First-principles data

| formula | symmetry | theory | electron-phonon coupling λ |
|---|---|---|---|
| TiMn2 | P63/mmc | linear response in PBEsol | 0.90 |